HSE06 run on tetragonal ScPtIn₂ (I4/mmm), (100) surface, 9.0 Å thick layer finished: calculated band-gap energy = 0.00 eV